gas-phase reaction Hf(CH3O)3Cp + SiF(OH)(OSiH3)2 → Hf(OSiF(OSiH3)2)(CH3O)3 + CpH, second reactant: a molecular model of a silanol beside a fluoride; surface modeled: silica; ωB97M-V//ωB97X-D3(BJ) (remark: not checked against measurements); activation enthalpy at 298 K (from separated reactants, singlet path): 16.9 kJ/mol
the gas-phase reaction Si(CH3)3(OC(CH3)(CHC(CH3)(O))) → Si(CH3)3(OH) + CH3C(O)CHCCH2; CCSD(T)//PBE0-D3(BJ) (remark: the same calculation in ωB97M-V missed its lab check on main-group barriers); activation enthalpy at 298 K (one step): 310.6 kJ/mol
gas-phase reaction GaMe2(vinyl) → GaHMe2 + C2H2; CCSD(T)//PBE0-D3(BJ) (remark: not checked against measurements); activation enthalpy at 298 K (one step): 214.1 kJ/mol
gas-phase protolysis Mo(CH2CHCH2)Cp(CO)2 + CH3OH → Mo(CH3O)Cp(CO)2 + CH3CHCH2; ωB97M-V//ωB97X-D3(BJ) (remark: this method missed its lab check on activation energies; part of the path wasn't followed, so the barrier may be higher); activation enthalpy at 298 K (from separated reactants, singlet path): 92.1 kJ/mol